Calculated properties

Calculations on a zinc-on-boron substitution (site 2 of 5) in Al2B5N7 [#160] (5% Zn doping) with AM05 (remark: doubtful) yield a net magnetic moment of the simulation cell (spin only) of 0.002 μB and a largest atomic spin magnetic moment of 0.000 μB.